{"compound": "a-Hf2La2O7/Ge(100) gate stack", "method": "r2SCAN with hybrid band edges", "remark": "a learned potential made the glass; this method failed its lab check", "hole injection barrier [eV]": 2.43, "internal photoemission threshold [eV]": 3.30}
{"compound": "film of cubic BP(110) on hexagonal BeO(11-20)", "method": "r2SCAN+rVV10", "work of separation W_sep [J m⁻²]": 0.29, "d_min (film–substrate) [Å]": 2.99, "interfacial dipole shift [eV]": -0.01}
{"compound": "O interstitial at the NiSi/Si interface with NiSi(100) ∥ Si(111)", "system": "impurity sheet density 1.3×10¹⁴ cm⁻²", "method": "r2SCAN meta-GGA", "remark": "another sort of site lies lower; an idealized interface; this method failed its lab check", "n-type SBH [eV]": 0.30, "hole Schottky barrier height [eV]": 0.47}
{"compound": "Ni3Al/α-Ga2O3(0001) Schottky contact", "method": "r2SCAN meta-GGA", "interface energy [J m⁻²]": -0.08}
{"compound": "LaScO3/LaLuO3 heterojunction, pseudomorphic on LaInO3(001)", "method": "a dielectric-dependent hybrid+SOC", "remark": "this method failed a lab check: barrier for electrons", "CBO (LaLuO3 relative to LaScO3) [eV]": 0.837}
{"compound": "Fe(110) on top of Pb-terminated PbTiO3(100)", "method": "r2SCAN+rVV10 with HSE06 band edges", "n-type SBH [eV]": 0.83}
{"compound": "largely disordered AlNi in contact with a-ZrO2, with 2 interfacial O atoms per nm²", "method": "r2SCAN meta-GGA", "remark": "a learned potential made the glass; this method failed its lab check", "effective work function of the metal on the dielectric [eV]": 3.709}
{"compound": "film of cubic BaF2(110) on cubic TiN(100)", "method": "r2SCAN+rVV10", "remark": "an idealized interface; this method failed its lab check", "inverse interface capacitance with both electronic and lattice screening [m²/F]": -1.2, "relaxed-ion equivalent oxide thickness change ΔEOT [Å]": -0.4}
{"compound": "film of tetragonal TiAlN2(001) [rock salt (100)] on cubic PbSe(100)", "method": "r2SCAN+rVV10", "remark": "this method failed a lab check: work of separation", "work of separation W_sep [J m⁻²]": 0.99}
{"compound": "Ta5Si3/β-Ga2O3(100) Schottky contact", "method": "r2SCAN meta-GGA", "interface energy [J m⁻²]": 1.30}
{"compound": "largely disordered BaLa on amorphous ZrO2", "method": "r2SCAN with HSE06 band edges", "remark": "a learned potential made the glass; doubtful", "p-type SBH [eV]": 4.388}
{"compound": "Fm-3m LuS(100) on I4/mcm Zr2Si(101)", "method": "r2SCAN+rVV10", "work of separation W_sep [J m⁻²]": 1.87, "d_min (film–substrate) [Å]": 2.59, "contact potential difference Φ(LuS) − Φ(Zr2Si) [eV]": -0.90}
{"compound": "trigonal Ge2Sb2Te5(0001)/hexagonal MoSe2(0001) heterojunction", "method": "r2SCAN+rVV10 with HSE06 band edges", "VBO (Ge2Sb2Te5 relative to MoSe2) [eV]": 0.54, "CBO (Ge2Sb2Te5 relative to MoSe2) [eV]": -0.53}
{"compound": "cubic BP(110)/cubic HfO2(111) heterojunction", "method": "r2SCAN+rVV10 with HSE06 band edges", "VBO (BP relative to HfO2) [eV]": 3.44, "CBO (BP relative to HfO2) [eV]": -0.04}
{"compound": "R-3m YOF(0001) on P63/mmc WSe2(0001)", "method": "r2SCAN+rVV10 with HSE06 band edges", "VBO (YOF relative to WSe2) [eV]": -2.43, "CBO (YOF relative to WSe2) [eV]": 2.82}
{"compound": "ZnxMg1−xSe (x = 0.1875)/CdxMg1−xSe (x = 0.0625) heterojunction, pseudomorphic on InP(001)", "method": "HSE06+SOC", "CBO (Cd0.0625Mg0.9375Se relative to Zn0.1875Mg0.8125Se) [eV]": 0.021, "VBO (Zn0.1875Mg0.8125Se relative to Cd0.0625Mg0.9375Se) [eV]": 0.082, "theoretical band gap E_g of Zn0.1875Mg0.8125Se [eV]": 3.220, "theoretical band gap E_g of Cd0.0625Mg0.9375Se [eV]": 3.323}
{"compound": "I4/mcm Ta2Si(101) on C2/c LuNbO4(010)", "method": "r2SCAN+rVV10", "remark": "this method failed a lab check: work of separation", "work of separation W_sep [J m⁻²]": 1.45}
{"compound": "1L ZrSe2/Cd(10-10) interface", "method": "r2SCAN+rVV10 with HSE06 band edges", "remark": "this method failed a lab check: a barrier's change between two contacts, against spectra", "n-type SBH [eV]": 0.23, "p-type SBH [eV]": 0.813}
{"compound": "film of cubic GaSb(110) on cubic BeSe(110)", "method": "r2SCAN+rVV10", "work of separation W_sep [J m⁻²]": 0.17, "d_min (film–substrate) [Å]": 3.64, "interfacial dipole shift [eV]": 0.05}
{"compound": "TaNi3/InGaP2(110) Schottky contact", "method": "r2SCAN meta-GGA", "interface energy [J m⁻²]": 0.75}
{"compound": "a-Si0.8Al0.2O0.42N0.99/GaN gate stack", "method": "r2SCAN with hybrid band edges", "remark": "a learned potential made the glass", "hole injection barrier [eV]": 0.276}
{"compound": "tetragonal MgAs4(100)/cubic AlAs(110) heterojunction", "method": "r2SCAN+rVV10 with HSE06 band edges", "VBO (MgAs4 relative to AlAs) [eV]": 0.63, "CBO (MgAs4 relative to AlAs) [eV]": 0.05}
{"compound": "a-Zr0.6Al0.4O1.8/1L WS2 gate stack", "method": "r2SCAN with hybrid band edges", "remark": "a learned potential made the glass; this method failed its lab check", "electron injection barrier [eV]": 1.717, "hole injection barrier [eV]": 2.273}
{"compound": "amorphous Sc0.7B0.3O0.91N0.39 on GaN", "method": "dielectric-dependent PBE0", "remark": "a learned potential made the glass", "theoretical dielectric film band gap (E_g) [eV]": 4.916}
{"compound": "β-Al0.75In0.5Ga0.75O3/β-Al1.25In0.5Ga0.25O3 on β-Al1.25In0.5Ga0.25O3(−201)", "method": "a dielectric-dependent hybrid+SOC", "remark": "this method failed a lab check: barrier for holes", "VBO (β-Al0.75In0.5Ga0.75O3 relative to β-Al1.25In0.5Ga0.25O3) [eV]": 0.199}
{"compound": "Ti2AlC on GaAs(001)", "method": "r2SCAN meta-GGA", "interface energy [J m⁻²]": -0.15}
{"compound": "a-La0.7Zn0.3O1.35/4H-SiC gate stack", "method": "dielectric-dependent PBE0", "remark": "a learned potential made the glass", "theoretical dielectric film band gap (E_g) [eV]": 4.840}
{"compound": "film of tetragonal Zr2Ni(110) on antifluorite Na2O(111)", "method": "r2SCAN+rVV10", "d_min (film–substrate) [Å]": 1.98, "interfacial dipole shift [eV]": 2.95}
{"compound": "orthorhombic Sr2Sn(001) with a face-centered cubic Al(100) overlayer", "method": "r2SCAN+rVV10 with HSE06 band edges", "remark": "this method failed a lab check: a barrier's change between two metals on one substrate", "n-type SBH [eV]": 0.36, "p-type SBH [eV]": 0.16}
{"compound": "Fddd TiSi2(111) on I4/mmm Pt2Si(100)", "method": "r2SCAN+rVV10", "work of separation W_sep [J m⁻²]": 2.98, "d_min (film–substrate) [Å]": 2.34, "contact potential difference Φ(TiSi2) − Φ(Pt2Si) [eV]": -0.73}
{"compound": "CdxMg1−xTe (x = 0.875)/HgxMg1−xTe (x = 0.5625) heterojunction, pseudomorphic on CdTe(110)", "method": "HSE06+SOC", "CBO (Hg0.5625Mg0.4375Te relative to Cd0.875Mg0.125Te) [eV]": -0.399, "VBO (Cd0.875Mg0.125Te relative to Hg0.5625Mg0.4375Te) [eV]": -0.087, "theoretical band gap E_g of Cd0.875Mg0.125Te [eV]": 1.447, "theoretical band gap E_g of Hg0.5625Mg0.4375Te [eV]": 0.961}
{"compound": "Si1−xGex (x = 0.9375)/Si heterojunction, pseudomorphic on Si(001)", "method": "HSE06+SOC", "CBO (Si relative to Si0.0625Ge0.9375) [eV]": -0.360, "VBO (Si0.0625Ge0.9375 relative to Si) [eV]": 0.984, "theoretical band gap E_g of Si0.0625Ge0.9375 [eV]": 0.498, "theoretical band gap E_g of Si [eV]": 1.123}